Within r²SCAN+D3(BJ), chlorine on the sulfur site (site 3 of 5) in a sheet of Ti2Hf3S10 (1/20 substitution) (remark: doubtful) is found to have a net spin magnetization integrated over the cell of 0.333 μB and a maximum local spin moment of 0.197 μB.